Computed values

compound  space group  functional  formation energy from the elements [eV atom⁻¹]
KNaZnSe2  C2/c  DFT (PBEsol)  -0.94